Within HSE06@PBE, rhombohedral CdO6Sn2Zn in R3 (ε_[0001] = +1.2%, uniaxial) is found to have a theoretical lowest direct band-gap energy E_dir of 2.723 eV.
monoclinic Si4Ti3Zr in Pm (at 4 GPa) was studied in r²SCAN, where its atomic volume equals 15.2 A^3/atom.
trigonal BaHf3O9Sr2 in P-3m1 was studied in PBEsol, where its atomic volume equals 13.9 A^3/atom.
trigonal Cd7HgS6Te2 in P3m1 was studied in PBEsol, where its calculated density equals 5.495 g/cm^3, its average distance from each atom to its closest neighbor equals 2.561 angstrom, its unit-cell edge length a equals 4.241 angstrom, its c equals 27.84 angstrom and its average nearest-neighbor distance at the 4-coordinate Cd site equals 2.612 angstrom.